{"compound": "Ga-Zn-O in the amorphous phase (Ga:Zn at. ratio 1:1)", "system": "O atom (bonded to 2 Ga and 1 Zn; 2.79 Å from the defect) at an O vacancy holding one H (charge +1; as H on metal; the missing O was bonded to 2 Ga and 1 Zn; nearest metals Ga at 1.8 Å, Ga at 2.7 Å, Zn at 3.0 Å, Zn at 3.5 Å and Ga at 3.6 Å)", "method": "LAK on r²SCAN geometries", "remark": "such values missed their lab check; a learned potential made the glass", "C_Q (e²qQ/h) of ¹⁷O [MHz]": 4.78}
{"compound": "amorphous indium gallium zinc oxide with an atomic ratio of In:Ga:Zn = 2:3:1", "system": "O atom (bonded to 2 In and 2 Ga; 3.72 Å from the defect) at an O vacancy (charge 0; the missing O was bonded to 1 In and 2 Ga; nearest metals Ga at 1.6 Å, Ga at 1.6 Å, In at 2.3 Å, Ga at 3.5 Å and Ga at 3.8 Å)", "method": "LAK on r²SCAN geometries", "remark": "such values missed their lab check; a learned potential made the glass", "C_Q (e²qQ/h) of ¹⁷O [MHz]": 2.55}